Computed values

Crystal & Space group & Theory & Result \\
\hline
Bi2O(SeO3)Se & C2/m, monoclinic & r2SCAN+rVV10 & crystal density 7.04 g/cc; formation energy with respect to competing phases 135 meV atom⁻¹; cohesive energy (E_coh) 3.67 eV per atom \\
MnVSe3F & Cm, monoclinic & r2SCAN+rVV10 & crystal density 5.15 g/cc; formation energy with respect to competing phases 48 meV atom⁻¹; cohesive energy (E_coh) 4.21 eV per atom; density of states at the Fermi energy 0.40 per eV per atom \\